Relaxed structures from a DFT study of Nb on Si's site at the C core of the basal 30° Shockley partial in SiC (P63mc)

They can include metastable forms and reference structures, such as a clean host or a free molecule. Learned potentials proposed many of the starting structures, and made any amorphous part.

The defect in the dipole's cell (C448NbSi447, charge -1), relaxed in r2SCAN:
896
Lattice="19.1785 -20.1684 -0.681 18.2296 20.1684 0.7312 0 0 12.3107" pbc="T T T"
Si 11.774 0.268 0.036
C 19.056 -2.834 0.146
Si 20.819 -2.2 0.125
C 10.131 -0.454 0.089
C 15.385 -0.329 0.06
C 17.265 -17.957 0.198
Si 20.831 -17.332 0.206
C 20.899 -5.354 0.237
Si 19.106 -4.729 0.22
C 13.732 -2.854 0.244
C 24.434 -2.8 0.182
Si 15.481 -2.217 0.171
Si 26.209 -2.137 0.196
C 15.551 -15.435 0.287
C 20.884 -15.44 0.257
Si 19.112 -14.809 0.264
C 19.141 -12.913 0.292
C 24.5 -12.923 0.322
Si 15.585 -12.287 0.323
Si 20.926 -12.29 0.295
C 15.593 -10.403 0.321
C 20.933 -10.398 0.304
Si 17.369 -9.771 0.3
Si 22.715 -9.763 0.327
C 12.035 -7.892 0.346
C 17.362 -7.879 0.279
C 22.708 -7.861 0.318
Si 15.581 -7.257 0.29
Si 20.92 -7.244 0.282
C 15.561 -5.373 0.258
Si 13.777 -4.745 0.293
Si 24.474 -4.696 0.277
C 13.806 -12.904 0.362
C 10.259 -10.392 0.422
C 26.288 -10.401 0.391
Si 12.038 -9.772 0.37
Si 10.256 -7.277 0.406
Si 26.285 -7.211 0.395
C 10.253 -5.408 0.407
C 26.281 -5.299 0.359
Si 10.212 -2.257 0.353
Si 28.071 -9.766 0.457
C 28.067 -7.854 0.481
Si 8.482 -4.785 0.504
Si 29.895 -4.698 0.546
C 31.672 -5.349 0.6
C 8.478 -2.927 0.569
C 29.938 -2.801 0.605
C 3.211 -2.847 0.677
Si 4.991 -2.218 0.664
Si 31.751 -2.192 0.693
C 5.035 -0.324 0.786
C 31.877 -0.297 0.84
Si 8.615 0.245 0.751
Si 3.304 0.313 0.8
Si 35.415 0.321 0.845
Si 30.14 0.344 0.912
C 3.416 2.205 0.89
C 8.824 2.143 1.04
C 30.201 2.242 1.026
Si 7.041 2.795 0.969
Si 33.737 2.845 0.965
C 7.082 4.696 1.014
Si 5.3 5.341 0.978
Si 28.48 2.972 1.142
Si 10.704 5.314 1.149
Si 32.017 5.375 1.069
C 10.694 7.226 1.14
Si 7.112 7.862 1.051
C 28.49 4.827 1.162
Si 26.71 5.421 1.239
C 26.709 7.297 1.23
Si 12.476 7.858 1.214
Si 28.489 7.906 1.17
C 12.467 9.759 1.221
Si 24.927 10.4 1.226
C 24.928 12.28 1.22
C 25 2.252 1.314
C 12.501 4.689 1.266
C 23.184 4.753 1.32
Si 16.079 5.349 1.326
Si 21.406 5.373 1.34
C 16.054 7.247 1.285
C 21.385 7.264 1.309
Si 17.829 7.876 1.305
Si 23.155 7.897 1.284
C 17.818 9.765 1.294
C 23.15 9.775 1.266
Si 14.25 10.392 1.265
Si 19.597 10.399 1.294
C 14.253 12.293 1.286
C 19.602 12.291 1.303
Si 12.473 12.924 1.252
Si 17.827 12.915 1.312
Si 23.158 12.908 1.272
C 17.85 14.804 1.345
C 23.17 14.787 1.306
Si 16.079 15.438 1.343
Si 21.408 15.431 1.343
Si 25.075 0.353 1.435
C 14.346 2.191 1.417
C 19.711 2.216 1.423
Si 12.525 2.783 1.353
Si 17.921 2.836 1.42
Si 23.226 2.865 1.369
C 17.869 4.726 1.355
C 16.127 17.334 1.406
Si 17.918 17.963 1.425
C 23.346 -0.298 1.521
Si 19.808 0.32 1.524
C 17.993 19.859 1.506
C 18.061 -0.322 1.558
Si 14.449 0.294 1.581
C 19.924 -17.958 1.731
Si 18.163 -17.328 1.746
C 16.395 -2.846 1.71
C 21.734 -2.823 1.687
Si 18.15 -2.21 1.67
Si 23.503 -2.182 1.685
C 12.68 -0.349 1.663
C 18.213 -15.439 1.798
Si 16.445 -14.805 1.826
Si 21.79 -14.814 1.806
C 21.817 -12.914 1.833
Si 18.252 -12.29 1.835
C 18.261 -10.402 1.838
Si 20.04 -9.768 1.839
C 14.697 -7.883 1.839
C 20.032 -7.872 1.822
Si 18.248 -7.253 1.811
C 18.227 -5.365 1.771
C 23.584 -5.335 1.817
Si 16.441 -4.738 1.778
Si 21.784 -4.718 1.77
C 27.207 -2.721 1.816
Si 12.822 -2.229 1.783
C 16.471 -12.913 1.853
Si 12.924 -12.275 1.911
Si 23.606 -12.294 1.858
C 12.929 -10.399 1.901
C 23.61 -10.395 1.873
Si 14.703 -9.771 1.862
Si 25.395 -9.76 1.92
C 25.389 -7.847 1.923
Si 12.915 -7.264 1.872
Si 23.599 -7.231 1.862
C 12.898 -5.383 1.851
Si 11.117 -4.753 1.931
Si 27.191 -4.654 1.905
C 11.071 -2.849 1.937
Si 9.365 -9.773 1.969
C 9.363 -7.899 1.951
Si 7.588 -7.277 2.021
Si 28.966 -7.223 2.038
C 7.593 -5.408 2.049
C 28.975 -5.317 2.054
Si 5.836 -4.75 2.111
Si 7.647 -2.25 2.141
Si 29.051 -2.159 2.145
Si 32.58 -4.722 2.163
C 5.861 -2.858 2.179
C 32.629 -2.825 2.231
Si 2.342 -2.208 2.228
Si 34.428 -2.201 2.272
C 7.747 -0.357 2.301
C 2.401 -0.314 2.315
Si 0.656 0.319 2.33
Si 5.985 0.289 2.325
Si 27.635 0.55 2.347
C 34.514 -0.306 2.372
Si 32.758 0.329 2.406
Si 4.335 2.822 2.449
C 29.272 -0.293 2.456
C 6.108 2.182 2.473
C 32.842 2.219 2.499
C 4.389 4.717 2.501
Si 9.771 2.73 2.647
Si 31.091 2.861 2.567
C 9.793 4.654 2.648
C 31.124 4.749 2.614
Si 8.001 5.311 2.577
C 8.009 7.226 2.596
C 27.62 2.369 2.705
Si 29.37 5.418 2.693
C 29.377 7.294 2.701
Si 9.794 7.854 2.666
C 9.787 9.76 2.687
Si 25.853 2.918 2.824
C 25.828 4.79 2.796
Si 13.399 5.33 2.803
Si 24.055 5.397 2.843
C 13.378 7.234 2.766
C 18.723 7.255 2.85
C 24.044 7.281 2.82
Si 15.156 7.867 2.813
Si 20.495 7.884 2.846
Si 25.818 7.904 2.775
C 15.145 9.761 2.81
C 20.486 9.769 2.831
C 25.816 9.776 2.756
Si 11.57 10.395 2.751
Si 16.926 10.394 2.831
Si 22.262 10.402 2.81
C 11.569 12.303 2.776
C 16.931 12.291 2.846
C 22.266 12.288 2.813
Si 15.152 12.916 2.834
Si 20.495 12.914 2.842
C 11.605 2.136 2.893
C 22.361 2.23 2.926
Si 15.244 2.822 2.942
Si 20.581 2.847 2.947
C 15.196 4.715 2.866
C 20.531 4.736 2.89
Si 18.748 5.361 2.887
C 15.176 14.808 2.866
C 20.513 14.8 2.876
Si 18.747 15.435 2.894
C 26.055 -0.247 2.989
Si 22.45 0.335 3.04
C 17.046 2.206 2.968
C 18.788 17.329 2.954
C 15.417 -0.335 3.109
C 20.707 -0.312 3.081
Si 17.157 0.31 3.074
C 19.057 -2.836 3.223
Si 15.496 -2.223 3.237
Si 20.818 -2.2 3.203
C 17.265 -17.956 3.275
Si 20.831 -17.333 3.284
C 20.885 -15.441 3.335
Si 19.112 -14.809 3.342
C 15.568 -5.379 3.332
C 20.899 -5.355 3.316
Si 19.107 -4.73 3.298
C 13.752 -2.872 3.305
C 24.45 -2.787 3.258
Si 26.236 -2.117 3.279
Si 11.786 0.244 3.259
C 15.551 -15.434 3.364
C 13.807 -12.905 3.439
C 19.14 -12.914 3.37
C 24.5 -12.923 3.4
Si 15.586 -12.289 3.399
Si 20.926 -12.29 3.373
C 15.594 -10.406 3.395
C 20.933 -10.399 3.381
Si 12.038 -9.776 3.445
Si 17.371 -9.773 3.377
Si 22.715 -9.764 3.405
C 12.034 -7.897 3.423
C 17.365 -7.881 3.355
C 22.707 -7.863 3.396
Si 15.585 -7.262 3.367
Si 20.92 -7.245 3.36
C 26.283 -5.299 3.435
Si 13.786 -4.759 3.365
Si 24.48 -4.69 3.354
C 10.257 -10.393 3.499
C 26.289 -10.402 3.469
Si 28.071 -9.766 3.535
Si 10.252 -7.289 3.476
Si 26.286 -7.211 3.472
C 10.247 -5.425 3.478
C 28.067 -7.853 3.558
Si 8.476 -4.791 3.584
Si 29.893 -4.699 3.629
Si 10.23 -2.32 3.578
C 31.671 -5.35 3.678
C 8.471 -2.921 3.655
C 29.934 -2.803 3.695
Si 4.991 -2.22 3.738
C 3.211 -2.846 3.75
Si 31.746 -2.187 3.778
C 5.053 -0.327 3.834
C 31.857 -0.293 3.936
Si 3.311 0.311 3.86
Si 8.578 0.258 3.893
Si 35.415 0.321 3.923
Si 30.1 0.352 4.007
C 3.418 2.203 3.967
Si 7.032 2.799 4.05
Si 33.737 2.846 4.042
C 8.811 2.139 4.121
C 30.204 2.24 4.11
C 7.081 4.696 4.093
Si 5.3 5.341 4.056
Si 32.018 5.374 4.146
Si 7.112 7.859 4.129
C 10.215 -0.512 4.154
Si 28.474 2.928 4.229
C 28.486 4.802 4.244
Si 10.702 5.295 4.213
C 10.693 7.214 4.212
Si 28.488 7.906 4.247
C 12.508 4.689 4.332
Si 26.712 5.415 4.317
C 26.71 7.293 4.308
Si 12.475 7.854 4.289
C 12.465 9.756 4.298
C 23.149 9.774 4.343
Si 14.249 10.391 4.342
Si 24.926 10.398 4.303
C 24.927 12.277 4.298
Si 12.472 12.924 4.33
Si 23.158 12.909 4.347
C 25 2.261 4.388
Si 12.54 2.79 4.418
Si 23.226 2.866 4.444
C 17.87 4.726 4.432
C 23.183 4.753 4.397
Si 16.081 5.349 4.402
Si 21.406 5.373 4.417
C 16.055 7.247 4.362
C 21.385 7.264 4.386
Si 17.829 7.876 4.382
Si 23.154 7.896 4.361
C 17.819 9.765 4.372
Si 19.597 10.398 4.372
C 14.253 12.292 4.363
C 19.602 12.291 4.38
Si 17.827 12.915 4.39
C 17.849 14.804 4.423
C 23.171 14.79 4.379
Si 16.079 15.438 4.421
Si 21.408 15.431 4.419
Si 25.114 0.37 4.496
C 14.366 2.19 4.485
C 19.713 2.215 4.5
Si 17.924 2.836 4.496
C 16.127 17.333 4.483
Si 17.916 17.963 4.503
C 18.063 -0.321 4.635
C 23.366 -0.289 4.583
Si 14.546 0.292 4.635
Si 19.809 0.32 4.602
C 17.989 19.859 4.585
Si 18.153 -2.21 4.747
C 12.855 -0.373 4.707
C 19.927 -17.96 4.809
Si 18.164 -17.33 4.824
C 18.229 -5.367 4.848
Si 21.786 -4.717 4.847
C 16.399 -2.848 4.786
C 21.737 -2.82 4.762
Si 23.507 -2.174 4.757
C 18.213 -15.44 4.876
Si 16.445 -14.806 4.904
Si 21.79 -14.813 4.885
C 16.471 -12.914 4.931
C 21.818 -12.914 4.911
Si 18.252 -12.291 4.913
Si 23.608 -12.296 4.937
C 18.261 -10.403 4.916
Si 14.709 -9.78 4.94
Si 20.04 -9.769 4.917
C 14.71 -7.898 4.916
C 20.033 -7.873 4.9
Si 12.932 -7.292 4.949
Si 18.25 -7.254 4.888
Si 23.599 -7.231 4.938
C 12.933 -5.428 4.926
C 23.585 -5.335 4.892
Si 16.444 -4.741 4.855
C 27.198 -2.731 4.897
Si 12.88 -2.269 4.851
Si 12.925 -12.276 4.988
C 12.931 -10.401 4.978
C 23.611 -10.397 4.952
Si 9.365 -9.777 5.046
Si 25.395 -9.761 4.997
C 9.362 -7.903 5.029
C 25.389 -7.847 5
Si 11.157 -4.846 4.998
Si 27.189 -4.658 4.983
C 11.174 -3.019 4.991
Si 7.588 -7.281 5.098
Si 28.965 -7.225 5.116
C 7.589 -5.412 5.125
C 28.973 -5.321 5.132
Si 5.829 -4.757 5.189
Si 32.582 -4.723 5.24
Si 7.607 -2.252 5.215
Si 29.021 -2.148 5.224
C 5.841 -2.872 5.257
C 32.633 -2.828 5.307
Si 2.345 -2.209 5.305
Si 34.43 -2.201 5.348
C 7.614 -0.361 5.34
C 2.412 -0.314 5.387
C 34.521 -0.306 5.447
Si 0.661 0.317 5.405
Si 5.924 0.294 5.405
C 29.161 -0.263 5.517
Si 32.77 0.331 5.475
Si 4.333 2.827 5.53
C 6.099 2.184 5.554
C 32.846 2.221 5.576
Si 31.095 2.863 5.641
C 4.388 4.719 5.579
Si 9.803 2.725 5.714
C 9.802 4.648 5.721
C 31.126 4.751 5.691
Si 8.007 5.304 5.653
C 8.011 7.221 5.673
Si 9.795 7.85 5.74
C 27.591 2.372 5.778
Si 29.371 5.421 5.762
C 13.378 7.234 5.841
C 29.378 7.295 5.775
C 9.788 9.758 5.763
C 25.815 9.775 5.834
Si 11.57 10.393 5.828
C 10.26 -0.531 5.918
Si 25.838 2.928 5.899
C 15.198 4.716 5.943
C 25.822 4.797 5.876
Si 13.4 5.33 5.877
Si 24.051 5.4 5.921
C 18.723 7.255 5.928
C 24.042 7.282 5.898
Si 15.156 7.866 5.89
Si 20.495 7.884 5.924
Si 25.817 7.903 5.852
C 15.145 9.76 5.887
C 20.486 9.769 5.908
Si 16.926 10.394 5.909
Si 22.263 10.402 5.887
C 11.569 12.302 5.854
C 16.931 12.291 5.923
C 22.267 12.288 5.89
Si 15.153 12.915 5.912
Si 20.495 12.914 5.92
C 15.177 14.807 5.944
C 25.948 -0.285 6.045
C 11.652 2.15 5.95
C 17.051 2.207 6.046
C 22.364 2.23 6.004
Si 15.251 2.824 6.016
Si 20.582 2.847 6.025
C 20.531 4.735 5.968
Si 18.748 5.36 5.965
C 20.514 14.8 5.953
Si 18.747 15.436 5.971
C 18.789 17.33 6.031
Si 22.461 0.335 6.11
Si 27.59 0.554 6.141
C 15.442 -0.334 6.197
C 20.713 -0.311 6.159
Si 11.895 0.253 6.167
Si 17.172 0.311 6.161
C 19.057 -2.834 6.302
C 24.433 -2.8 6.337
Si 15.509 -2.223 6.319
Si 20.82 -2.199 6.281
C 17.265 -17.957 6.354
Si 20.833 -17.333 6.363
C 15.551 -15.435 6.443
C 20.885 -15.442 6.413
Si 19.113 -14.81 6.42
C 19.141 -12.914 6.448
C 17.368 -7.883 6.434
Si 15.588 -7.266 6.445
Si 20.92 -7.245 6.437
C 15.575 -5.383 6.412
C 20.9 -5.354 6.393
Si 13.794 -4.768 6.444
Si 19.108 -4.729 6.376
Si 24.474 -4.696 6.432
C 13.77 -2.879 6.389
Si 26.208 -2.137 6.351
C 13.806 -12.905 6.518
C 24.504 -12.929 6.478
Si 15.586 -12.29 6.479
Si 20.927 -12.291 6.451
C 15.595 -10.408 6.476
C 20.934 -10.399 6.46
C 26.289 -10.403 6.546
Si 12.039 -9.78 6.525
Si 17.372 -9.774 6.455
Si 22.715 -9.764 6.482
C 12.038 -7.903 6.501
C 22.708 -7.862 6.474
C 26.281 -5.299 6.515
Si 10.27 -2.344 6.478
C 10.258 -10.395 6.578
Si 28.072 -9.768 6.612
C 28.067 -7.854 6.636
Si 10.253 -7.302 6.558
Si 26.285 -7.212 6.55
C 10.251 -5.445 6.551
Si 8.486 -4.794 6.649
Si 29.895 -4.698 6.701
C 8.498 -2.922 6.695
C 31.672 -5.35 6.755
C 3.209 -2.848 6.829
C 29.938 -2.801 6.761
Si 4.988 -2.222 6.819
Si 31.751 -2.192 6.848
Si 8.673 0.205 6.819
C 5.037 -0.329 6.922
Si 3.307 0.31 6.946
C 31.877 -0.297 6.996
Si 35.414 0.321 7.001
C 3.42 2.202 7.048
Si 30.14 0.344 7.067
Si 7.059 2.772 7.123
Si 33.737 2.845 7.12
Si 5.308 5.332 7.133
C 8.86 2.1 7.188
C 30.201 2.242 7.182
C 7.095 4.679 7.17
Si 32.017 5.374 7.225
Si 7.114 7.858 7.205
Si 28.48 2.972 7.297
C 28.49 4.826 7.318
Si 10.708 5.303 7.284
C 10.695 7.219 7.287
Si 28.488 7.903 7.326
C 12.511 4.694 7.408
Si 26.71 5.42 7.395
C 16.054 7.247 7.44
C 26.709 7.296 7.386
Si 12.476 7.855 7.365
Si 23.154 7.896 7.439
C 12.466 9.757 7.375
C 17.818 9.765 7.45
C 23.15 9.774 7.421
Si 14.25 10.391 7.42
Si 19.597 10.398 7.449
Si 24.927 10.398 7.382
C 14.253 12.292 7.441
C 24.928 12.278 7.378
Si 12.472 12.923 7.407
Si 23.158 12.906 7.426
C 25 2.252 7.47
Si 12.553 2.797 7.488
Si 23.225 2.865 7.525
C 17.869 4.726 7.511
C 23.184 4.752 7.476
Si 16.079 5.349 7.481
Si 21.405 5.372 7.496
C 21.385 7.264 7.465
Si 17.829 7.876 7.46
C 19.602 12.291 7.458
Si 17.827 12.915 7.467
C 17.849 14.804 7.5
C 23.169 14.785 7.458
Si 16.079 15.438 7.499
Si 21.407 15.429 7.498
Si 25.074 0.353 7.591
C 14.371 2.193 7.559
C 19.712 2.216 7.579
Si 17.923 2.836 7.576
C 16.126 17.333 7.561
Si 17.917 17.963 7.581
C 12.798 -0.36 7.735
C 18.065 -0.32 7.721
C 23.345 -0.297 7.679
Si 14.522 0.296 7.699
Si 19.811 0.32 7.684
C 17.991 19.858 7.662
C 21.733 -2.823 7.844
Si 18.153 -2.209 7.829
Si 23.502 -2.182 7.841
C 19.926 -17.96 7.886
Si 18.164 -17.329 7.901
C 18.229 -5.366 7.927
Si 16.444 -4.739 7.935
Si 21.783 -4.718 7.926
C 16.399 -2.846 7.87
Si 12.859 -2.251 7.911
C 18.214 -15.44 7.953
Si 16.446 -14.806 7.981
Si 21.794 -14.818 7.961
C 16.471 -12.914 8.01
C 21.82 -12.917 7.989
Si 18.252 -12.291 7.991
Si 23.609 -12.297 8.013
C 18.261 -10.403 7.994
C 23.611 -10.397 8.028
Si 14.707 -9.777 8.018
Si 20.04 -9.769 7.994
C 14.705 -7.892 7.994
C 20.033 -7.873 7.978
Si 12.926 -7.281 8.027
Si 18.25 -7.253 7.967
Si 23.599 -7.231 8.017
C 12.921 -5.41 8.002
C 23.583 -5.335 7.973
C 11.135 -2.949 8.016
C 27.207 -2.721 7.971
Si 12.925 -12.276 8.067
C 12.93 -10.401 8.058
Si 9.365 -9.775 8.127
Si 25.395 -9.761 8.074
C 9.364 -7.902 8.111
C 25.389 -7.848 8.078
Si 11.143 -4.81 8.056
Si 27.191 -4.654 8.06
Si 7.591 -7.275 8.177
Si 28.966 -7.223 8.193
C 7.598 -5.402 8.201
C 28.975 -5.317 8.209
Si 5.833 -4.758 8.264
Si 32.58 -4.722 8.319
C 5.856 -2.876 8.328
Si 7.64 -2.267 8.265
Si 29.051 -2.159 8.301
C 7.704 -0.42 8.321
C 32.629 -2.825 8.387
Si 2.343 -2.21 8.382
Si 34.428 -2.201 8.427
C 2.406 -0.316 8.466
C 34.514 -0.306 8.528
Si 0.659 0.317 8.483
Si 6.001 0.269 8.461
Si 27.635 0.551 8.502
C 29.272 -0.293 8.611
Si 32.759 0.329 8.561
C 6.13 2.169 8.632
Si 4.349 2.815 8.606
C 32.842 2.219 8.654
Si 31.091 2.861 8.723
C 4.395 4.711 8.656
Si 8.008 5.306 8.73
Si 9.832 2.746 8.786
C 9.807 4.664 8.791
C 31.124 4.749 8.77
Si 29.37 5.418 8.849
C 8.011 7.222 8.751
Si 9.796 7.85 8.817
C 9.788 9.758 8.841
C 27.62 2.369 8.86
C 13.377 7.235 8.92
C 29.377 7.294 8.857
Si 25.818 7.903 8.931
C 25.816 9.775 8.913
Si 11.57 10.393 8.905
C 11.57 12.302 8.931
C 11.663 2.161 9.023
Si 25.852 2.918 8.979
C 15.194 4.715 9.022
C 20.529 4.736 9.047
C 25.828 4.79 8.952
Si 13.397 5.331 8.958
Si 18.746 5.36 9.044
Si 24.055 5.397 8.999
C 18.722 7.255 9.006
C 24.044 7.281 8.975
Si 15.155 7.866 8.968
Si 20.494 7.884 9.001
C 15.145 9.76 8.965
C 20.486 9.769 8.986
Si 16.926 10.394 8.987
Si 22.262 10.401 8.965
C 16.931 12.291 9.001
C 22.266 12.287 8.968
Si 15.152 12.916 8.99
Si 20.495 12.914 8.998
C 15.176 14.808 9.022
C 20.513 14.799 9.031
Si 18.747 15.435 9.049
C 26.055 -0.247 9.145
C 17.045 2.207 9.125
C 22.36 2.23 9.083
Si 15.245 2.823 9.098
Si 20.579 2.847 9.104
C 18.788 17.328 9.109
C 20.704 -0.312 9.243
Si 11.907 0.266 9.242
Si 17.152 0.31 9.239
Si 22.448 0.335 9.198
C 10.38 -0.599 9.327
C 15.406 -0.329 9.276
C 17.266 -17.957 9.43
Si 20.835 -17.335 9.438
C 19.054 -2.834 9.384
C 24.45 -2.787 9.414
Si 15.491 -2.218 9.397
Si 20.816 -2.199 9.362
Si 26.236 -2.118 9.435
C 15.551 -15.435 9.52
C 20.887 -15.443 9.49
Si 19.114 -14.81 9.497
C 19.141 -12.914 9.526
Si 20.927 -12.291 9.528
C 20.933 -10.399 9.537
Si 17.37 -9.772 9.533
C 17.365 -7.88 9.511
Si 15.584 -7.26 9.523
Si 20.919 -7.245 9.516
C 15.566 -5.376 9.489
C 20.898 -5.354 9.472
Si 13.783 -4.754 9.522
Si 19.106 -4.729 9.455
Si 24.48 -4.69 9.509
C 13.743 -2.861 9.465
C 13.807 -12.905 9.596
C 24.501 -12.924 9.555
Si 15.586 -12.289 9.556
C 15.595 -10.406 9.553
C 26.289 -10.402 9.623
Si 12.038 -9.774 9.603
Si 22.715 -9.764 9.56
C 12.036 -7.894 9.579
C 22.707 -7.863 9.551
Si 10.255 -7.281 9.634
Si 26.286 -7.211 9.627
C 10.256 -5.411 9.63
C 26.283 -5.299 9.591
Si 10.286 -2.365 9.597
C 10.258 -10.391 9.657
Si 28.072 -9.767 9.689
C 28.068 -7.854 9.713
Si 8.483 -4.777 9.737
C 31.671 -5.35 9.834
Si 29.893 -4.7 9.784
C 8.487 -2.894 9.797
C 3.212 -2.848 9.904
C 29.934 -2.803 9.85
Si 4.996 -2.228 9.888
Si 31.746 -2.187 9.933
C 5.06 -0.334 9.978
Si 3.318 0.307 10.011
C 31.857 -0.293 10.092
Nb 8.861 0.209 10.117
Si 35.417 0.321 10.078
C 3.423 2.2 10.12
Si 30.1 0.352 10.162
Si 7.05 2.793 10.212
Si 33.737 2.846 10.197
C 7.088 4.695 10.249
Si 5.304 5.34 10.211
C 30.204 2.24 10.266
C 8.896 2.267 10.318
Si 32.018 5.374 10.302
Si 7.113 7.86 10.283
Si 28.474 2.928 10.384
C 28.486 4.802 10.399
Si 10.704 5.306 10.373
C 10.693 7.22 10.367
Si 12.475 7.855 10.445
Si 28.488 7.907 10.404
C 25 2.261 10.544
C 12.506 4.696 10.491
Si 26.713 5.415 10.473
C 16.053 7.246 10.519
C 21.385 7.264 10.542
C 26.71 7.294 10.463
Si 17.828 7.875 10.538
Si 23.155 7.897 10.516
C 12.466 9.757 10.454
C 17.818 9.765 10.527
C 23.15 9.775 10.499
Si 14.25 10.391 10.498
Si 19.597 10.398 10.527
Si 24.928 10.4 10.459
C 14.253 12.292 10.519
C 19.602 12.291 10.536
C 24.929 12.28 10.454
Si 12.472 12.924 10.485
Si 17.827 12.915 10.545
Si 23.158 12.906 10.503
C 23.17 14.783 10.534
C 14.36 2.196 10.644
Si 12.541 2.798 10.578
Si 23.226 2.866 10.6
C 17.866 4.725 10.59
C 23.183 4.753 10.553
Si 16.076 5.348 10.561
Si 21.406 5.373 10.573
C 17.85 14.804 10.578
Si 16.08 15.438 10.576
Si 21.408 15.429 10.574
C 16.128 17.333 10.638
C 23.366 -0.289 10.739
Si 25.114 0.37 10.651
C 19.708 2.215 10.658
Si 17.918 2.835 10.656
Si 17.918 17.963 10.658
C 17.993 19.858 10.74
C 18.047 -0.32 10.801
Si 14.495 0.298 10.802
Si 19.8 0.319 10.763
C 16.385 -2.842 10.949
C 21.737 -2.821 10.918
Si 18.143 -2.209 10.908
Si 23.507 -2.174 10.913
C 12.774 -0.342 10.861
C 19.928 -17.96 10.963
Si 18.165 -17.33 10.978
C 18.214 -15.44 11.031
Si 21.79 -14.813 11.039
Si 18.247 -7.252 11.045
C 18.224 -5.364 11.005
C 23.584 -5.335 11.047
Si 16.436 -4.735 11.014
Si 21.786 -4.717 11.003
Si 12.845 -2.232 11.004
Si 16.446 -14.806 11.059
C 16.471 -12.913 11.088
C 21.818 -12.914 11.066
Si 12.925 -12.274 11.144
Si 18.252 -12.29 11.069
Si 23.607 -12.294 11.091
C 12.93 -10.398 11.135
C 18.261 -10.402 11.072
C 23.611 -10.396 11.106
Si 14.706 -9.774 11.095
Si 20.039 -9.768 11.072
C 14.703 -7.889 11.071
C 20.031 -7.872 11.056
Si 12.925 -7.274 11.106
Si 23.599 -7.231 11.093
C 12.919 -5.403 11.083
Si 27.189 -4.658 11.138
C 11.134 -2.944 11.148
C 27.198 -2.731 11.052
Si 9.367 -9.768 11.204
Si 25.395 -9.76 11.152
C 9.366 -7.891 11.188
C 25.389 -7.846 11.156
Si 11.144 -4.795 11.159
Si 7.59 -7.273 11.253
Si 28.965 -7.225 11.271
C 7.593 -5.403 11.28
C 28.973 -5.321 11.287
Si 5.827 -4.761 11.343
Si 32.582 -4.723 11.395
C 5.834 -2.883 11.409
Si 7.599 -2.265 11.402
Si 29.022 -2.148 11.379
C 32.634 -2.828 11.462
Si 2.349 -2.21 11.46
Si 34.431 -2.201 11.503
C 2.421 -0.314 11.543
C 7.545 -0.433 11.642
C 34.522 -0.306 11.602
Si 0.666 0.317 11.56
Si 5.911 0.287 11.559
Si 32.771 0.331 11.63
C 29.161 -0.263 11.672
C 6.102 2.183 11.706
C 32.846 2.221 11.731
Si 4.334 2.827 11.682
C 4.388 4.72 11.733
Si 31.095 2.863 11.797
C 31.126 4.751 11.847
Si 8.005 5.317 11.814
C 8.008 7.229 11.829
C 27.591 2.373 11.933
Si 9.815 2.784 11.915
C 9.806 4.689 11.898
Si 29.372 5.421 11.918
C 29.378 7.296 11.931
Si 9.795 7.852 11.898
C 9.788 9.759 11.919
C 25.823 4.798 12.031
Si 13.393 5.328 12.041
C 13.375 7.233 12.001
Si 15.154 7.866 12.047
Si 25.819 7.905 12.008
C 15.144 9.76 12.043
C 25.817 9.778 11.989
Si 11.571 10.394 11.984
Si 22.263 10.402 12.043
C 11.57 12.302 12.009
C 22.267 12.288 12.046
C 11.634 2.175 12.115
Si 25.838 2.929 12.054
C 15.191 4.714 12.103
C 20.531 4.736 12.123
Si 18.747 5.36 12.12
Si 24.052 5.401 12.076
C 18.723 7.255 12.083
C 24.043 7.284 12.053
Si 20.494 7.884 12.079
C 20.486 9.769 12.064
Si 16.926 10.394 12.064
C 16.931 12.291 12.079
Si 15.153 12.915 12.067
Si 20.495 12.914 12.075
C 15.177 14.807 12.099
C 20.515 14.8 12.109
Si 18.748 15.436 12.127
C 25.949 -0.285 12.2
C 17.039 2.207 12.206
C 22.363 2.23 12.16
Si 15.236 2.821 12.181
Si 20.581 2.847 12.181
C 18.791 17.33 12.187
C 20.712 -0.312 12.313
Si 17.138 0.31 12.325
Si 22.46 0.335 12.265
Si 27.59 0.554 12.296
